With PBE+U, we obtain for CaGd2NdSi8 in P-4m2 an E_form of -0.51 eV atom⁻¹.